Calculated properties

rhombohedral Bi2Te3 [R-3m], Ir on Bi's site by hybrid DFT (HSE06) (remark: this method missed its lab check) → only stable charge state 0.00 e
GaAl<sub>3</sub>P<sub>4</sub> [#215], B<sub>Al</sub>, atomically ordered alloy by hybrid DFT (HSE06) → only stable charge state 0.00 e